First-principles data

| Compound | Symmetry | Case | Theory | Remark | Result |
|---|---|---|---|---|---|
| diamond (carbon) | - | substitutional chromium impurity (Cr$_\text{C}$), in its lowest form at each charge | DD-r²SCAN | - | algebraically smallest eigenvalue of P$_{ij}$, the elastic dipole tensor, in the -1 charge state with E$_F$ at the valence-band edge (positive if the crystal expands) 27.7 eV; intermediate principal value of the elastic dipole tensor (positive = expansive) for charge state -1, Fermi level at the VBM 27.7 eV; P$_{max}$(q = -1, E$_F$ = E$_{VBM}$), largest eigenvalue of the elastic dipole tensor (positive = expansion) 34.2 eV |
| monoclinic HfO2 | P21/c | Nb on Hf's site, in its lowest form at each charge | hybrid DFT (HSE06) | the supercell may bias an open shell's anisotropy; not checked against measurements | algebraically smallest eigenvalue of P$_{ij}$, the elastic dipole tensor, in the -1 charge state with E$_F$ at the valence-band edge (positive if the crystal expands) -0.8 eV; intermediate principal value of the elastic dipole tensor (positive = expansive) for charge state -1, Fermi level at the VBM 0.9 eV; P$_{max}$(q = -1, E$_F$ = E$_{VBM}$), largest eigenvalue of the elastic dipole tensor (positive = expansion) 5.6 eV |
| diamond-cubic germanium | Fd$\bar{3}$m | gallium–vacancy pair (v$_\text{Ge}$–Ga$_\text{Ge}$), in its lowest form at each charge | DFT (r2SCAN) | - | algebraically smallest eigenvalue of P$_{ij}$, the elastic dipole tensor, in the 0 charge state (positive if the crystal expands) -9.6 eV; intermediate principal elastic dipole component, charge 0 (sign convention: positive = expansive) -5.4 eV; largest eigenvalue of the defect force-dipole tensor at charge 0 (positive when the defect expands the lattice) -2.0 eV |
| CuAu-I ordered In$_{0.5}$Ga$_{0.5}$As | - | iridium replacing gallium (Ir$_\text{Ga}$), an ordered alloy, in its lowest form at each charge | DD-r²SCAN | not checked against measurements | algebraically smallest eigenvalue of P$_{ij}$, the elastic dipole tensor, in the +2 charge state with E$_F$ at the valence-band edge (positive if the crystal expands) -2.9 eV; intermediate principal value of the elastic dipole tensor (positive = expansive) for charge state +2, Fermi level at the VBM 1.9 eV; P$_{max}$(q = +2, E$_F$ = E$_{VBM}$), largest eigenvalue of the elastic dipole tensor (positive = expansion) 1.9 eV |
| diamond cubic silicon | Fd$\bar{3}$m | substitutional platinum impurity complexed with a substitutional nitrogen impurity (Pt$_\text{Si}$–N$_\text{Si}$), in its lowest form at each charge | DD-r²SCAN | - | algebraically smallest eigenvalue of P$_{ij}$, the elastic dipole tensor, in the +1 charge state with E$_F$ at the valence-band edge (positive if the crystal expands) -24.4 eV; intermediate principal value of the elastic dipole tensor (positive = expansive) for charge state +1, Fermi level at the VBM -24.4 eV; P$_{max}$(q = +1, E$_F$ = E$_{VBM}$), largest eigenvalue of the elastic dipole tensor (positive = expansion) -1.6 eV |
| alpha-aluminum oxide | R$\bar{3}$c | chlorine replacing oxygen complexed with calcium replacing aluminum (Cl$_\text{O}$–Ca$_\text{Al}$), in its lowest form at each charge | DFT (r2SCAN) | the supercell may bias an open shell's anisotropy; not checked against measurements | algebraically smallest eigenvalue of P$_{ij}$, the elastic dipole tensor, in the +2 charge state with E$_F$ at the valence-band edge (positive if the crystal expands) 28.3 eV; intermediate principal value of the elastic dipole tensor (positive = expansive) for charge state +2, Fermi level at the VBM 36.5 eV; P$_{max}$(q = +2, E$_F$ = E$_{VBM}$), largest eigenvalue of the elastic dipole tensor (positive = expansion) 50.6 eV |
| 2H-aluminum nitride | - | nitrogen self-interstitial complexed with yttrium replacing aluminum (N$_\text{i}$–Y$_\text{Al}$), in its lowest form at each charge | hybrid DFT (HSE06) | not checked against measurements | algebraically smallest eigenvalue of P$_{ij}$, the elastic dipole tensor, in the -1 charge state with E$_F$ at the valence-band edge (positive if the crystal expands) 12.0 eV; intermediate principal value of the elastic dipole tensor (positive = expansive) for charge state -1, Fermi level at the VBM 39.4 eV; P$_{max}$(q = -1, E$_F$ = E$_{VBM}$), largest eigenvalue of the elastic dipole tensor (positive = expansion) 40.0 eV |
| ordered Hf$_{0.5}$Zr$_{0.5}$O$_2$ | Pc | yttrium replacing zirconium complexed with magnesium replacing hafnium (Y$_\text{Zr}$–Mg$_\text{Hf}$), an ordered alloy, in its lowest form at each charge | DFT (r2SCAN) | not checked against measurements | algebraically smallest eigenvalue of P$_{ij}$, the elastic dipole tensor, in the -1 charge state with E$_F$ at the valence-band edge (positive if the crystal expands) 1.8 eV; intermediate principal value of the elastic dipole tensor (positive = expansive) for charge state -1, Fermi level at the VBM 9.5 eV; P$_{max}$(q = -1, E$_F$ = E$_{VBM}$), largest eigenvalue of the elastic dipole tensor (positive = expansion) 18.7 eV |
| cassiterite (tin dioxide) | - | vanadium at an interstitial site, in the lowest form on its migration path | hybrid DFT (HSE06) | the supercell may bias an open shell's anisotropy; not checked against measurements | algebraically smallest eigenvalue of P$_{ij}$, the elastic dipole tensor, in the +3 charge state with E$_F$ at the valence-band edge (positive if the crystal expands) 7.0 eV; intermediate principal value of the elastic dipole tensor (positive = expansive) for charge state +3, Fermi level at the VBM 10.3 eV; P$_{max}$(q = +3, E$_F$ = E$_{VBM}$), largest eigenvalue of the elastic dipole tensor (positive = expansion) 19.5 eV |
| wurtzite gallium nitride | P6$_3$mc | gallium self-interstitial complexed with cadmium replacing gallium (Ga$_\text{i}$–Cd$_\text{Ga}$), in its lowest form at each charge | hybrid DFT (HSE06) | not checked against measurements | algebraically smallest eigenvalue of P$_{ij}$, the elastic dipole tensor, in the +2 charge state with E$_F$ at the valence-band edge (positive if the crystal expands) 24.7 eV; intermediate principal value of the elastic dipole tensor (positive = expansive) for charge state +2, Fermi level at the VBM 26.2 eV; P$_{max}$(q = +2, E$_F$ = E$_{VBM}$), largest eigenvalue of the elastic dipole tensor (positive = expansion) 28.4 eV |
| 3C-silicon carbide | F$\bar{4}$3m | silicon vacancy defect complexed with phosphorus replacing silicon (v$_\text{Si}$–P$_\text{Si}$), in its lowest form at each charge | hybrid DFT (HSE06) | the spin is unsure; not checked against measurements | algebraically smallest eigenvalue of P$_{ij}$, the elastic dipole tensor, in the 0 charge state (positive if the crystal expands) -1.5 eV; intermediate principal elastic dipole component, charge 0 (sign convention: positive = expansive) -0.8 eV; largest eigenvalue of the defect force-dipole tensor at charge 0 (positive when the defect expands the lattice) 1.2 eV |
| cubic Y2O3 | Ia-3 | Ca on Y's site next to Hf on Y's site, in its lowest form at each charge | HSEsol | not checked against measurements | algebraically smallest eigenvalue of P$_{ij}$, the elastic dipole tensor, in the 0 charge state (positive if the crystal expands) -7.3 eV; intermediate principal elastic dipole component, charge 0 (sign convention: positive = expansive) -5.7 eV; largest eigenvalue of the defect force-dipole tensor at charge 0 (positive when the defect expands the lattice) -3.9 eV |